{"compound": "amorphous form of InGaZnO₄", "system": "O atom (bonded to 1 In, 1 Ga and 2 Zn; 2.70 Å from the defect) at an O vacancy holding one H (charge +1; as H on metal; the missing O was bonded to 1 In and 2 Zn; nearest metals Zn at 2.0 Å, In at 2.1 Å, Zn at 2.3 Å, Ga at 2.8 Å and Ga at 3.0 Å)", "method": "r2SCAN", "remark": "such values missed their lab check; a learned potential made the glass", "electric quadrupole coupling constant C_Q of the O-17 nucleus [MHz]": -2.91, "quadrupolar asymmetry parameter ηQ": 0.50}